Computed values

Formula & Symmetry & Theory & Mn quadrupolar coupling constant C$_Q$ (absolute value) [MHz] & Highest Mn NQR frequency [MHz] & Zr-site V$_{zz}$ [×10²¹ V/m²] & (V$_{xx}$ − V$_{yy}$)/V$_{zz}$ at the Zr site & Zr quadrupolar coupling constant C$_Q$ (absolute value) [MHz] & Highest Zr NQR frequency [MHz] \\
\hline
KMnZrSe$_3$ & Cmcm, no. 63 & r2SCAN+rVV10 & 26.5 & 7.83 & 1.70 & 0.37 & 7.22 & 2.11 \\